First-principles data

Crystal	Symmetry	Case	Method	Remark	Surface energy [J/m2]
(010) monoclinic NbTaO₅ surface	P2₁/m	5.7 Å slab	DFT-r2SCAN	-	0.78
(100) tetragonal ZnCuPt₂ surface	I4/mmm	7.9 Å slab	SOGGA	doubtful: it includes the strain energy of another functional's geometry	2.14
(110) cubic InFe₂Nb surface	Fm3̄m	8.6 Å slab	DFT-r2SCAN	doubtful: the reference from which the result counts may be unsound	1.31
(112̄0) rhombohedral Cd₄MgS₃Se₂ surface	R3m	8.3 Å slab	r²SCAN+D3(BJ)	-	0.55
(100) tetragonal Pb₅SSe₃Te surface	I4mm	6.5 Å slab	DFT-r2SCAN	-	0.42
(001) orthorhombic BiAsS₃ surface	Pnma	6.5 Å slab	DFT-PBEsol	-	0.16
(010) orthorhombic InZr₄Sc surface	Cmmm	21.2 Å slab	r²SCAN+SOC	doubtful: it includes the strain energy of another functional's geometry	1.98
(112̄0) rhombohedral Zn₂Cd₃S₂Te₃ surface	R3m	6.4 Å slab	DFT-HSE06	-	0.21
(100) tetragonal InAg₂BaSe₄ surface	I4̄2m	7.2 Å slab	DFT-PBEsol	-	0.38
(100) orthorhombic CuPd₂La₂ surface	Immm	6.8 Å slab	DFT-r2SCAN	-	1.10
(112̄0) hexagonal ZnLaSi surface	P6̄m2	16.7 Å slab	r²SCAN+SOC	-	1.37
(112̄0) rhombohedral KO₃Br surface	R3m	5.9 Å slab	DFT-PBEsol	-	0.16